- NiSi2 (space group Fm-3m), +1.5% uniaxial strain along [001]: PBEsol (remark: without LO-TO splitting) highest-frequency Γ mode without LO–TO splitting 336 cm-1